According to EAM (force field), TiAu3 (space group Pm-3m) has a lowest optical phonon frequency at Γ (imaginary shown as negative) of 77.90 cm⁻¹.
According to r2SCAN, Fe5Co2Ni (space group I4/mmm) has a net magnetic moment μ of 2.36 μ_B/atom.
At the r2SCAN level, Ba2CaS3 (space group P-3m1) shows a polycrystalline shear modulus in the Voigt-Reuss-Hill approximation of 28.75 GPa, a Young's modulus (Voigt–Reuss–Hill average) of 72.10 GPa, an elastic stiffness constant C11 of 81.74 GPa, an elastic stiffness constant C12 of 28.26 GPa and an elastic stiffness constant C13 of 34.28 GPa.
At the MACE-MPA-0 (machine-learned potential) level, LaNi4Al2 (space group I4/mmm) (remark: without LO-TO splitting) shows a maximum zone-center phonon frequency (no LO-TO splitting) of 379 cm⁻¹.
According to PBEsol+D3(BJ), K3SF (space group Pm-3m) has an elastic stiffness constant C44 of 11.92 GPa, a VRH Poisson's ratio of 0.255, a v_L (polycrystal) of 4.815 km s⁻¹, a transverse elastic wave velocity in the polycrystal of 2.760 km s⁻¹ and a Θ_D (elastic) of 318.8 K.
According to SevenNet-l3i5 (machine-learned potential), LaNiAl (space group C2/m) has a volume per atom of 21.1 Å³/atom.
According to HSE12, W5Se8Te2 (space group P3m1) has a DOS within ~0.4 eV of E_F of 0.259 states/eV per atom.
According to r2SCAN, In2S (space group C2/m) has an E_form of -0.39 eV atom⁻¹.